[r2SCAN+rVV10] monoclinic Ba3Cu2Sb4 (C2/m): nearest neighbours (Cu–Sb) = 2.54 Å, nearest neighbours (Ba–Sb) = 3.48 Å
[DFT (r2SCAN)] SrZrF6 (R-3m): nearest neighbours (Zr–F) = 2.01 Å, nearest neighbours (Sr–F) = 2.64 Å
[DFT (r2SCAN)] HfZrO (P21/c): nearest neighbours (Hf–O) = 2.25 Å, nearest neighbours (Zr–O) = 2.29 Å
[DFT (r2SCAN)] monoclinic NiAgZn4 (C2/m): nearest neighbours (Ni–Zn) = 2.46 Å, nearest neighbours (Ag–Zn) = 2.67 Å
[DFT (r2SCAN)] trigonal BiScV2O8 (P-3m1): nearest neighbours (V–O) = 1.62 Å, nearest neighbours (Sc–O) = 2.10 Å, nearest neighbours (Bi–O) = 2.42 Å
[r2SCAN+rVV10] rhombohedral NaLaIn2Cl6 (R3): nearest neighbours (Na–Cl) = 2.73 Å, nearest neighbours (La–Cl) = 2.76 Å, nearest neighbours (In–Cl) = 3.15 Å
[DFT (r2SCAN)] orthorhombic LaYCoCu (Amm2): nearest neighbours (Co–Cu) = 2.65 Å, nearest neighbours (Y–Co) = 2.86 Å, nearest neighbours (La–Cu) = 2.94 Å
[DFT (r2SCAN)] NaCl-type copper monochloride: nearest neighbours (Cu–Cl) = 2.54 Å